Calculated properties

Within r2SCAN, amorphous In-Ga-Zn oxide (In:Ga:Zn = 4:2:3) (remark: a learned potential made the glass) is found to have an ion-clamped dielectric constant of 4.18 and a density of 6.04 g/cm³.
Within rev-vdW-DF2, MoOBr3 adsorbed on Mo(321) (remark: this method missed its lab check; some starts fell apart, so it may be short-lived) is found to have an E_ads (negative if bound) of -6.83 eV and a ΔE_form (ref. Mo(s), HBr(g), H2O(g), H2(g)) of -7.51 eV.
substitutional hydrogen on an oxygen site, H_O, in amorphous indium gallium zinc oxide (In:Ga:Zn = 5:1:6) (charge state +1, H–Zn bond lengths 1.74, 1.75 and 1.91 Å, nearest H–O distance 2.73 Å) was studied in r2SCAN (remark: a learned potential made the glass; this method's wavenumbers just missed their lab check), where its highest harmonic wavenumber of H equals 1335 cm-1 and its net atomic charge of H from Bader analysis equals -0.48 e.
The reaction Ru(EtCp)(NC4H4) → C11H12NRu* + H* (by C-H scission; Ru(EtCp)(NC4H4) = (ethylcyclopentadienyl)(pyrrolyl)ruthenium) at a full inhibitor layer of (dimethylamino)trimethylsilane (bound by SiMe3(NMe2) → SiC5H14N* + ½ H2; 1.9 per nm²) on clean Ru(0001) surface (1.57 nm² of surface per supercell) was studied in rev-vdW-DF2//r²SCAN+rVV10 (remark: not checked against measurements; the inhibitors move aside, over an unknown barrier), where its ΔE_rxn (separated reactants → adsorbed products) equals -0.49 eV.
Within LAK on r²SCAN geometries, an In atom (bonded to 6 O; 2.93 Å from the defect) at interstitial H (charge -1; as a hydroxyl; nearest metals Zn at 2.4 Å, In at 2.5 Å, In at 2.6 Å, In at 2.9 Å and In at 3.1 Å) in a-InGaZnO (In:Ga:Zn = 5:1:3) (remark: such values missed their lab check, which had only other elements; a learned potential made the glass; it may ionize in a larger cell; metals trap two of the electrons, and in HSE06 such forms are almost never as stable as charge +1; includes a lasting rearrangement of the glass) is found to have a ¹¹⁵In quadrupolar coupling constant C_Q of 115 MHz.
Within r²SCAN+rVV10 with HSE06 band edges, molybdenum-site zirconium in 2H-MoTe2 (using elemental reference phases for the atomic chemical potentials) (remark: not checked against measurements) is found to have a formation energy with the Fermi level at midgap of -1.32 eV and a stable charge state q at midgap E_F of -1 e.
Within r²SCAN-D4//ωB97X-D3(BJ), the gas-phase dissociative electron attachment e⁻ + InMe2(OSiH3) → InMe2 + SiH3O⁻ (remark: not checked against measurements) is found to have a thermodynamic threshold (T = 0 K) of 1.01 eV.
Within HSE06 (partly with r²SCAN force constants) + T-matrix and Boltzmann transport, indium-site germanium in InAs (+1 charge state, 1 × 10²⁰ defects per cm³, at 300 K within the relaxation time approximation, excluding scattering by free carriers) (remark: the same calculation in r2SCAN missed its lab check on dopants that give free carriers; the defect's scattering is probably a little low) is found to have a frequency below which phonons contribute 50% of κ_L of 1.0 THz and a phonon mean free path at 50% cumulative thermal conductivity of 460 nm.
An In atom (bonded to 5 O at 2.08 to 2.21 Å) in amorphous InGaZnO4 (cooled at 3 K/ps) (defect-free, quenched sample 8) was studied in r²SCAN with semicore states (remark: such values missed their lab check, which had only other elements; a learned potential made the glass), where its ¹¹⁵In quadrupolar coupling constant C_Q equals 111 MHz.
Within r2SCAN, an In atom (bonded to 6 O; 3.51 Å from the defect) at an O vacancy (charge 0; the missing O was bonded to 2 Ga and 1 Zn; nearest metals Ga at 1.4 Å, Ga at 1.4 Å, Zn at 2.1 Å, In at 3.1 Å and Zn at 3.2 Å) in amorphous In-Ga-Zn oxide (In:Ga:Zn = 1:1:2) (remark: such values missed their lab check, which had only other elements; a learned potential made the glass) is found to have a ¹¹⁵In quadrupolar coupling constant C_Q of 190 MHz and an asymmetry η_Q of the quadrupole coupling tensor of 0.31.
Within r²SCAN ΔSCF, an O atom (neighbours Ga at 1.87 Å (which has 5 O), In at 2.06 Å (6 O), In at 2.10 Å (5 O)) in a-InGaZnO (In:Ga:Zn = 2:1:1) (no defects, quench #3) (remark: not checked against measurements; a learned potential made the glass) is found to have an O 1s binding energy relative to the average for oxygen in the defect-free film of -0.09 eV.
Within PBE0-D3(BJ), the gas-phase reaction BHI2 → BHI + I (remark: not checked against measurements) is found to have a bond-breaking enthalpy at 298 K of 340.0 kJ mol⁻¹ and an entropy of reaction, ΔS_rxn (T = 298 K, P = 1 bar) of 133 J/(mol K).